First-principles data

compound	space group	functional	bulk modulus [GPa]
MgNiF₅	P2₁/c, #14	r2SCAN+U	72